Calculated properties

G0W0@ωB97X-D3(BJ)//ωB97X-D3(BJ) gives gaseous IF (name: iodine monofluoride) (remark: not checked against measurements) a binding energy of occupied level 4, counted from the highest, with levels of like energy grouped of 22.6 eV and a binding energy of occupied level 5, counted from the highest, with levels of like energy grouped of 36.6 eV.